{"formula": "B4NPAs2", "sg": "P-4m2", "xc": "PET-OMAD-S (machine-learned potential)", "remark": "doubtful: the cell is unstable against strain in DFT", "elastic constant C11 [GPa]": 345.6, "elastic constant C12 [GPa]": 59.46, "elastic constant C13 [GPa]": 84.02, "elastic constant C33 [GPa]": 337.7, "elastic constant C44 [GPa]": -503.9}
{"formula": "Sr4SeTeS2", "sg": "#65", "xc": "PET-OMat-S (machine-learned potential)", "volume [Å³/atom]": 31.3}
{"formula": "barium indium oxide Ba3InO", "sg": "#221", "xc": "DFT-HSE06", "computed band gap [eV]": 0.00}
{"formula": "intermetallic Ca4PdZn", "sg": "#123", "xc": "optB88-vdW", "formation energy [eV/atom]": -0.37}
{"formula": "alpha-PbO2-type GeO2", "case": "+1.5% biaxial strain in the (001) plane", "expt.": "unstrained GeO2 (phase not stated): static permittivity 7.44 (in the basal plane, 298 K, infrared)", "xc": "DFT-r2SCAN", "static dielectric constant": 14.1}
{"formula": "lithium silver oxide Li7AgO4", "sg": "#215", "xc": "DFT-PBEsol", "hole mass (harmonic mean over directions) [m_e]": 1.810, "highest zone-centre vibration of the computed cell [cm⁻¹]": 626.5}
{"formula": "lanthanum ruthenium boride LaRu2B2", "sg": "#70", "xc": "DFT-HSE06", "remark": "without LO-TO splitting", "highest zone-center phonon frequency [cm-1]": 746}
{"formula": "PdAuNiIn", "sg": "Pmmm", "xc": "DFT-PBEsol", "density of states within about 0.2 eV of the Fermi level [states/eV per atom]": 0.269, "mean Fermi velocity [10⁵ m/s]": 4.211, "shear modulus (Hill average) [GPa]": 64.27, "Young's modulus (Hill average) [GPa]": 171.0, "Drude plasma energy (mean over directions) [eV]": 3.559, "resistivity times mean free path, ρλ (mean over directions) [10⁻¹⁶ Ω m²]": 24.69}
{"formula": "MoTi3CN", "sg": "#44", "xc": "DFT-HSE06", "remark": "doubtful: it includes the strain energy of another functional's geometry", "formation energy [eV/atom]": -0.89}
{"formula": "intermetallic Ta3Ga2", "sg": "#127", "xc": "DFT-PBEsol", "elastic constant C33 [GPa]": 301.1, "elastic constant C44 [GPa]": 151.2, "Poisson's ratio (Hill average)": 0.252, "longitudinal speed of sound in a polycrystal [km/s]": 5.090, "transverse speed of sound in a polycrystal [km/s]": 2.932, "elastic Debye temperature [K]": 383.0}
{"formula": "CaCd2Zn2Te5", "sg": "R3m", "xc": "r2SCAN+rVV10", "computed smallest direct gap [eV]": 1.175}
{"formula": "YAgZnAl2", "sg": "I4mm", "xc": "M11-L", "density of states within about 0.2 eV of the Fermi level [states/eV per atom]": 0.380}